Computed values

| Crystal | Symmetry | Functional | Calculated smallest direct band-gap energy E_g,dir [eV] |
|---|---|---|---|
| monoclinic AlCdKP₂ | P2/m | DFT-HSE06 | 1.90 |